Calculated properties

Compound	Symmetry	Method	Result
LuMnCo4	Cmmm	r2SCAN	density ρ 9.16 g/cm³; energy relative to competing phases 15 meV per atom; cohesive energy 4.55 eV/atom; Fermi-level density of states 0.76 per eV per atom
KCuFe2O4	P21	r2SCAN	formation enthalpy -1.47 eV/atom
Cs4HgBi2	C2/m	r2SCAN+rVV10	net magnetization 0.00 μB per atom
Rb2LiMoCl6	R3	PBEsol+U, of the electrons alone, at long wavelengths	RI 1.737; double refraction 0.049